Calculations on CrMn8W3 (P3m1) with MACE-MPA-0 (machine-learned potential) yield a bulk modulus B_0 of 214 GPa.

With PET-OMat-S (machine-learned potential), we obtain for AlIrMgRh (F-43m) a bulk modulus B_0 of 170 GPa.

With PBEsol, we obtain for Al4CoNi2 (P4/mmm) a bulk modulus B_0 of 148 GPa.

With PBEsol, we obtain for CoFe3IrPd (P3m1) a bulk modulus B_0 of 198 GPa.